Task: estimate the r²SCAN result for tetragonal Mn4Os (I4/m).
Answer: ΔE_f -0.06 eV/atom

Q: What does PBEsol give for orthorhombic AsCuNa2 (Cmcm)?
A: The ΔE_f is -0.34 eV/atom.